1. orthorhombic Li5MnPt6 (Immm), using the Mg5MnPt6 cell parameters: HSE12 density of states within about 0.4 eV of the Fermi level 0.263 states/eV per atom, spin polarisation near the Fermi level 0.36 %, largest spin moment on one atom 4.484 μB